Relaxed structures from a DFT study of Mg on Al's site at the Al core of the 90° Shockley partial in AlAs (F-43m)

They can include metastable forms and reference structures, such as a clean host or a free molecule. Learned potentials proposed many of the starting structures, and made any amorphous part.

The host after the guest has left (288 Al and 288 As atoms), relaxed in r2SCAN:
576
Lattice="19.6482 -19.728 0.0167 22.0094 19.728 -0.0284 0 0 16.0645" pbc="T T T"
As 22.627 -13.555 0.008
Al 17.996 -12.736 0.009
As 10.988 -10.274 0.014
As 17.975 -10.27 0.013
As 24.897 -10.248 0.014
Al 13.318 -9.43 0.006
Al 20.298 -9.446 0.014
Al 27.207 -9.442 0.012
As 20.342 -6.985 0.022
As 27.229 -6.994 0.023
Al 8.605 -6.151 0.004
Al 15.713 -6.151 0.016
Al 22.665 -6.153 0.023
Al 29.541 -6.199 0.037
As 15.841 -3.69 0.022
As 22.8 -3.692 0.027
As 29.602 -3.743 0.033
Al 18.21 -2.871 0.032
Al 25.133 -2.859 0.029
As 3.394 -0.435 0.008
As 18.552 -0.425 0.05
Al 20.894 0.418 0.039
As 21.188 2.871 0.023
As 14.402 3.011 0
Al 23.527 3.704 0.024
Al 16.691 3.76 0.017
As 30.645 6.123 0.013
As 16.751 6.198 0.019
As 23.632 6.165 0.014
Al 12.161 7.011 -0.012
Al 19.05 7.004 0.012
Al 25.967 6.975 0.016
Al 32.986 6.959 -0.007
As 12.149 9.442 0.005
As 25.996 9.443 0.001
As 19.062 9.454 0.009
Al 14.466 10.206 0.015
Al 21.363 10.28 -0.001
Al 28.323 10.261 0.005
As 14.445 12.634 0.033
As 21.315 12.739 -0.013
As 28.294 12.732 -0.016
Al 16.722 13.487 -0.019
Al 23.619 13.557 -0.019
Al 30.635 3.639 0.06
Al 31.931 -3.027 0.165
Al 13.968 0.617 0.272
As 32.484 -0.621 0.548
Al 11.617 0.67 1.323
As 34.778 -0.627 1.691
As 12.231 -3.547 1.894
As 10.987 2.981 1.895
Al 6.488 3.765 1.929
As 16.965 -16.851 2.006
Al 19.27 -16.017 2.01
As 19.167 -13.559 2.015
As 26.068 -13.524 2.001
Al 14.466 -12.773 2.016
Al 21.473 -12.729 2.014
As 14.472 -10.284 2.014
As 21.452 -10.272 2.02
As 28.335 -10.272 2.019
Al 16.807 -9.452 2.023
Al 30.643 -9.493 2.027
Al 9.826 -9.424 2.027
Al 23.759 -9.433 2.023
As 30.629 -7.066 2.042
As 16.856 -6.98 2.034
As 23.8 -6.98 2.028
As 9.838 -6.923 2.011
Al 19.198 -6.16 2.032
Al 26.112 -6.154 2.03
Al 12.179 -6.057 1.97
As 5.002 -3.703 2.009
As 19.337 -3.697 2.044
As 26.226 -3.7 2.035
Al 35.137 -3.051 1.981
Al 7.33 -2.887 2.025
Al 21.688 -2.858 2.038
Al 14.686 -2.833 2.011
As 6.913 -0.428 1.984
As 22.044 -0.41 2.031
As 28.86 -0.443 2.028
Al 4.533 0.426 1.984
Al 24.428 0.414 2.012
Al 39.297 0.419 1.976
As 4.229 2.878 1.987
As 17.752 2.867 2.03
As 24.697 2.871 2.018
Al 34.17 3.563 1.998
Al 20.066 3.702 2.032
Al 27.074 3.656 2.034
Al 13.257 3.838 1.973
As 27.141 6.135 2.016
As 34.145 6.072 1.99
As 20.171 6.161 2.021
As 13.298 6.26 2.015
Al 29.488 6.942 2.041
Al 8.716 7.021 1.975
Al 15.614 7.005 2.025
Al 22.485 6.992 2.02
As 15.612 9.439 2.034
As 29.511 9.436 2.012
As 22.514 9.455 2.009
Al 17.908 10.264 2.016
Al 24.832 10.274 2.006
As 17.862 12.714 2.009
As 24.795 12.74 1.993
Al 20.149 13.553 1.995
Al 27.114 13.558 1.992
As 20.03 16.009 1.978
Al 22.312 16.848 1.972
As 21.988 19.305 1.975
Al 32.946 -6.348 2.073
Al 28.548 -2.894 2.058
As 15.185 -0.424 2.122
Al 17.492 0.413 2.08
As 31.748 2.801 2.087
As 32.915 -3.952 2.156
Al 31.15 0.391 2.302
As 11.509 -0.322 3.745
As 38.083 -0.419 3.917
Al 35.61 0.337 3.88
Al 9.939 3.781 3.929
As 20.445 -16.849 4.013
Al 22.734 -16.008 4.014
As 15.661 -13.589 4.017
As 22.631 -13.555 4.021
Al 17.984 -12.751 4.021
Al 24.923 -12.716 4.017
As 10.988 -10.292 4.028
As 17.974 -10.285 4.025
As 24.898 -10.268 4.027
Al 20.297 -9.454 4.027
Al 13.307 -9.416 4.013
Al 27.2 -9.447 4.026
As 20.349 -6.993 4.032
As 27.215 -7.006 4.038
As 13.332 -6.916 3.998
Al 22.67 -6.151 4.035
Al 29.521 -6.212 4.049
Al 8.669 -6.067 4.021
Al 15.695 -6.133 4.038
As 36.266 -3.758 4.033
As 22.812 -3.696 4.038
As 8.687 -3.543 4.011
Al 3.785 -2.889 4.011
Al 18.184 -2.86 4.044
Al 11.133 -2.778 3.961
As 3.457 -0.427 4.003
As 25.501 -0.413 4.044
Al 1.115 0.423 3.992
Al 20.904 0.418 4.048
Al 7.567 0.648 4.001
As 35.413 2.81 3.986
As 14.297 2.888 3.985
As 21.202 2.871 4.031
As 7.619 3.029 3.99
Al 16.622 3.694 4.026
Al 23.542 3.7 4.027
Al 37.748 3.665 3.977
As 16.717 6.149 4.032
As 9.862 6.217 3.985
As 23.645 6.168 4.02
Al 32.983 6.934 4.01
Al 12.16 7.038 4.019
Al 19.027 6.976 4.026
Al 25.979 6.985 4.019
As 19.051 9.431 4.02
As 12.145 9.465 4.028
As 26.015 9.462 4.01
Al 14.466 10.222 4.05
Al 21.353 10.269 4.016
Al 28.347 10.292 4.014
As 21.31 12.73 4.003
As 28.346 12.785 3.997
Al 16.709 13.519 4.022
Al 23.614 13.552 3.998
As 23.494 16.014 3.982
Al 18.861 16.867 3.973
As 29.557 -3.783 4.074
As 15.794 -3.662 4.055
Al 31.837 -2.96 4.131
Al 25.144 -2.855 4.054
As 32.283 -0.62 4.104
As 18.547 -0.415 4.103
Al 13.977 0.433 4.06
As 28.217 2.827 4.061
Al 30.618 3.591 4.125
As 30.646 6.09 4.065
As 14.44 12.648 4.077
Al 27.888 0.355 4.157
Al 39.28 0.41 5.92
Al 10.986 0.65 5.875
As 16.948 -16.858 6.012
Al 19.263 -16.026 6.018
As 19.161 -13.565 6.028
As 26.073 -13.512 6.033
Al 14.486 -12.75 6.024
Al 21.47 -12.734 6.03
As 14.48 -10.27 6.017
As 21.448 -10.276 6.036
As 28.343 -10.26 6.03
Al 16.814 -9.452 6.03
Al 9.823 -9.431 6.035
Al 23.755 -9.434 6.031
As 16.863 -6.987 6.031
As 23.796 -6.982 6.043
As 9.834 -6.93 6.032
Al 19.2 -6.166 6.037
Al 26.109 -6.153 6.045
Al 12.18 -6.087 6.024
As 5.015 -3.7 6.013
As 19.335 -3.709 6.037
As 12.235 -3.584 6.025
Al 7.342 -2.881 6.003
Al 21.679 -2.868 6.038
Al 35.124 -2.906 6.038
As 34.861 -0.458 6.029
As 6.919 -0.414 6.044
As 22.014 -0.421 6.042
Al 4.544 0.434 6.009
Al 24.348 0.422 6.027
As 4.237 2.884 6.005
As 17.734 2.867 6.037
As 24.675 2.878 6.039
As 11.003 3.033 6.004
Al 34.226 3.626 6.03
Al 20.062 3.693 6.032
Al 27.041 3.691 6.044
Al 6.491 3.779 6.044
Al 13.33 3.796 6.022
As 34.177 6.115 6.016
As 13.298 6.225 6.023
As 20.17 6.156 6.032
As 27.126 6.162 6.034
Al 8.721 7.031 5.998
Al 15.613 6.995 6.044
Al 22.488 6.986 6.027
As 29.505 9.446 6.027
As 22.518 9.451 6.021
Al 17.913 10.253 6.027
Al 24.836 10.272 6.017
As 17.873 12.699 6.017
As 24.801 12.74 6.004
Al 20.153 13.56 6.008
Al 27.121 13.558 6.003
As 20.035 16.021 5.982
Al 22.319 16.858 5.987
As 22.007 19.316 5.962
Al 30.65 -9.466 6.051
As 30.641 -7.036 6.059
Al 32.942 -6.257 6.096
As 32.904 -3.833 6.147
As 26.229 -3.707 6.06
Al 14.653 -2.802 6.076
Al 28.528 -2.804 6.067
As 29.123 -0.453 6.092
Al 17.347 0.426 6.085
As 31.896 2.756 6.134
Al 29.474 6.958 6.052
As 15.613 9.432 6.055
As 14.921 -0.339 6.187
Al 32.429 0.31 6.291
As 10.214 -0.46 7.862
Al 27.786 0.369 7.912
Al 36.002 0.406 7.935
As 20.441 -16.853 8.022
Al 22.731 -16.015 8.035
As 15.675 -13.557 8.036
As 22.634 -13.558 8.034
Al 17.996 -12.734 8.038
Al 24.917 -12.69 8.034
As 10.981 -10.288 8.047
As 17.973 -10.27 8.042
As 24.898 -10.246 8.038
Al 13.313 -9.447 8.029
Al 20.295 -9.448 8.043
Al 27.206 -9.437 8.038
As 13.359 -6.965 8.012
Al 8.608 -6.154 8.044
Al 15.71 -6.157 8.038
Al 22.657 -6.156 8.048
As 36.285 -3.795 8.012
As 8.523 -3.685 8.045
As 15.84 -3.693 8.038
Al 3.821 -2.872 8.033
Al 10.864 -2.87 7.973
Al 18.208 -2.874 8.046
Al 25.101 -2.856 8.04
As 3.509 -0.412 8.047
As 18.549 -0.428 8.035
As 25.42 -0.411 8.045
As 38.304 -0.435 7.99
Al 1.137 0.422 8.004
Al 20.882 0.42 8.03
As 28.187 2.832 8.045
As 35.473 2.836 8.034
As 7.639 2.923 8.023
As 21.188 2.871 8.044
Al 23.527 3.704 8.041
Al 37.785 3.707 8.006
Al 9.887 3.827 8.041
As 23.633 6.168 8.04
As 9.86 6.251 8.009
Al 32.97 6.939 8.02
Al 12.171 7.021 8.038
Al 19.06 7.009 8.043
Al 25.965 6.981 8.042
As 12.155 9.45 8.032
As 19.07 9.459 8.038
As 25.996 9.45 8.031
Al 21.371 10.286 8.028
Al 28.325 10.263 8.035
As 21.327 12.746 8.015
As 28.297 12.737 8.019
Al 16.722 13.494 8.024
Al 23.632 13.568 8.013
As 23.522 16.031 7.993
Al 18.885 16.83 8.003
As 20.336 -6.988 8.051
As 27.226 -6.993 8.05
Al 29.535 -6.196 8.065
As 29.586 -3.752 8.071
As 22.777 -3.7 8.055
Al 7.948 0.481 8.087
As 14.417 3.029 8.052
Al 30.592 3.574 8.091
Al 16.708 3.769 8.056
As 30.637 6.078 8.054
As 16.76 6.206 8.052
Al 14.463 10.239 8.061
As 14.431 12.676 8.089
Al 31.899 -3.026 8.22
Al 13.985 0.635 8.319
As 32.404 -0.617 8.686
Al 11.683 0.63 9.5
As 34.72 -0.612 9.757
As 12.268 -3.6 9.924
As 16.984 -16.842 10.029
Al 19.289 -16.012 10.036
As 19.173 -13.555 10.042
As 26.063 -13.508 10.029
Al 14.464 -12.772 10.044
Al 21.479 -12.73 10.044
As 14.468 -10.284 10.046
As 21.449 -10.274 10.048
As 28.335 -10.256 10.045
Al 12.191 -6.091 9.998
As 5.035 -3.675 10.049
Al 35.14 -3.032 10.023
Al 14.71 -2.826 10.037
As 28.755 -0.457 9.995
Al 24.295 0.434 10.034
Al 39.367 0.436 9.987
As 4.225 2.875 10.023
As 10.981 2.949 10.003
Al 34.178 3.571 10.03
Al 6.472 3.782 10.014
Al 13.25 3.823 10.037
As 34.137 6.075 10.025
Al 8.708 7.043 10.016
Al 22.492 6.997 10.049
As 29.509 9.435 10.043
As 22.522 9.461 10.039
Al 17.915 10.258 10.048
Al 24.839 10.286 10.038
As 17.875 12.706 10.038
As 24.81 12.754 10.025
Al 20.162 13.548 10.027
Al 27.129 13.583 10.03
As 20.053 16.005 10.006
Al 22.333 16.848 10.003
As 22.043 19.308 9.985
Al 16.804 -9.453 10.052
Al 30.653 -9.503 10.056
Al 9.822 -9.423 10.058
Al 23.755 -9.439 10.051
As 30.642 -7.08 10.057
As 16.847 -6.98 10.062
As 23.785 -6.987 10.055
As 9.838 -6.921 10.051
Al 32.937 -6.3 10.14
Al 19.188 -6.162 10.059
Al 26.096 -6.169 10.053
As 19.315 -3.699 10.071
As 26.182 -3.715 10.053
Al 21.659 -2.863 10.06
Al 28.494 -2.915 10.061
Al 7.355 -2.804 10.083
As 15.264 -0.425 10.12
As 21.953 -0.41 10.065
Al 4.648 0.434 10.067
Al 17.545 0.409 10.086
As 17.773 2.866 10.061
As 24.669 2.881 10.057
Al 20.078 3.704 10.06
Al 27.044 3.68 10.052
As 13.301 6.25 10.058
As 20.18 6.163 10.052
As 27.128 6.153 10.053
Al 29.48 6.94 10.064
Al 15.616 7 10.059
As 15.617 9.437 10.062
As 7.03 -0.345 10.178
As 31.743 2.763 10.151
As 32.889 -3.874 10.255
Al 31.017 0.386 10.433
As 11.82 -0.404 11.764
Al 35.744 0.409 11.849
As 38.138 -0.421 11.916
As 20.44 -16.849 12.046
As 15.673 -13.566 12.047
Al 17.997 -12.74 12.049
Al 13.31 -9.416 12.049
As 13.335 -6.922 12.039
As 36.288 -3.771 12.048
Al 3.789 -2.879 12.045
Al 11.193 -2.777 11.98
As 3.449 -0.424 12.017
Al 1.13 0.427 12.014
Al 27.684 0.405 11.981
As 14.331 2.868 12.021
As 35.452 2.855 12.011
As 7.565 3.021 12.028
Al 37.788 3.697 12.001
Al 9.858 3.816 12.014
As 9.857 6.251 12.011
Al 32.98 6.947 12.039
As 26.018 9.475 12.045
Al 21.358 10.265 12.048
Al 28.35 10.308 12.042
As 21.318 12.725 12.035
As 28.357 12.801 12.031
Al 16.724 13.504 12.049
Al 23.62 13.552 12.031
As 23.502 16.011 12.015
Al 18.882 16.852 11.996
Al 22.731 -16.014 12.051
As 22.626 -13.561 12.053
Al 24.917 -12.724 12.053
As 10.986 -10.284 12.06
As 17.975 -10.276 12.056
As 24.881 -10.279 12.058
Al 20.297 -9.452 12.058
Al 27.183 -9.473 12.056
As 20.337 -6.992 12.064
As 27.18 -7.042 12.063
Al 29.499 -6.326 12.064
Al 22.657 -6.159 12.064
Al 15.694 -6.131 12.071
Al 8.679 -6.026 12.059
As 29.477 -3.914 12.052
As 15.795 -3.66 12.091
As 22.776 -3.701 12.068
As 8.711 -3.5 12.061
Al 18.182 -2.858 12.082
Al 25.098 -2.873 12.061
As 18.545 -0.414 12.149
As 25.367 -0.417 12.056
Al 14.11 0.398 12.107
Al 20.885 0.423 12.105
As 28.197 2.838 12.081
As 21.199 2.875 12.072
Al 16.635 3.689 12.059
Al 23.53 3.714 12.063
As 16.728 6.143 12.061
As 30.639 6.101 12.096
As 23.642 6.179 12.058
Al 12.159 7.035 12.06
Al 19.033 6.972 12.059
Al 25.974 7 12.055
As 19.057 9.426 12.051
As 12.151 9.463 12.062
Al 14.47 10.212 12.077
As 14.454 12.639 12.103
Al 30.614 3.61 12.152
Al 31.698 -3.048 12.253
Al 8.053 0.624 12.275
As 31.171 -0.631 12.76
Al 10.363 0.62 13.419
As 28.893 -0.611 13.854
As 34.845 -0.482 13.883
Al 39.288 0.418 13.947
As 16.952 -16.853 14.043
As 5.003 -3.712 14.043
Al 35.128 -2.944 14.035
Al 7.309 -2.823 14.041
As 4.21 2.881 14.047
As 10.984 2.946 13.982
Al 13.273 3.742 14.03
Al 6.472 3.775 14.048
As 34.193 6.155 14.044
Al 8.707 7.036 14.023
As 17.878 12.686 14.045
As 24.796 12.734 14.04
Al 20.157 13.551 14.037
Al 27.114 13.556 14.033
As 20.038 16.012 14.011
Al 22.319 16.852 14.014
As 21.997 19.312 13.974
Al 19.265 -16.023 14.051
As 19.16 -13.563 14.061
As 26.059 -13.512 14.073
Al 14.505 -12.729 14.06
Al 21.469 -12.737 14.062
As 14.487 -10.252 14.056
As 21.441 -10.28 14.069
As 28.335 -10.257 14.064
Al 30.648 -9.484 14.087
Al 9.824 -9.42 14.067
Al 16.821 -9.442 14.065
Al 23.747 -9.449 14.068
As 30.639 -7.054 14.094
As 16.864 -6.977 14.068
As 23.774 -6.999 14.075
As 9.838 -6.921 14.062
Al 32.948 -6.301 14.118
Al 19.202 -6.16 14.075
Al 26.087 -6.201 14.078
Al 12.183 -6.074 14.064
As 26.156 -3.753 14.077
As 19.333 -3.702 14.081
As 12.242 -3.58 14.074
Al 28.473 -3.03 14.058
Al 21.678 -2.865 14.084
Al 14.658 -2.802 14.118
As 6.732 -0.419 14.069
As 22.009 -0.416 14.101
Al 4.463 0.423 14.059
Al 17.373 0.419 14.147
Al 24.339 0.437 14.086
As 17.743 2.863 14.076
As 24.668 2.887 14.076
Al 20.062 3.694 14.075
Al 27.029 3.696 14.069
Al 34.27 3.684 14.058
As 13.291 6.188 14.051
As 20.17 6.156 14.07
As 27.125 6.165 14.067
Al 15.602 6.97 14.067
Al 22.485 6.987 14.066
Al 29.468 6.977 14.08
As 15.615 9.406 14.076
As 22.515 9.449 14.058
As 29.504 9.46 14.056
Al 17.911 10.239 14.057
Al 24.833 10.269 14.054
As 32.914 -3.87 14.17
As 31.941 2.828 14.159
As 14.985 -0.355 14.256
Al 32.616 0.437 14.397
As 10.202 -0.405 15.718
Al 35.954 0.38 15.877
As 36.284 -3.798 16.026
Al 10.83 -2.792 15.978
As 25.558 -0.414 16.025
As 38.273 -0.435 15.991
Al 7.92 0.433 15.993
Al 27.954 0.413 16.024
As 35.466 2.822 16.049
As 7.631 2.893 16.021
As 28.24 2.86 16.049
Al 37.782 3.697 16.039
Al 9.875 3.81 15.967
As 9.851 6.238 16.024
As 23.498 16.017 16.029
Al 18.882 16.83 16.022
As 20.424 -16.852 16.065
Al 22.715 -16.012 16.062
As 15.674 -13.563 16.07
Al 24.915 -12.693 16.068
As 13.358 -6.946 16.058
As 8.515 -3.686 16.056
Al 3.792 -2.885 16.052
Al 1.06 0.417 16.051
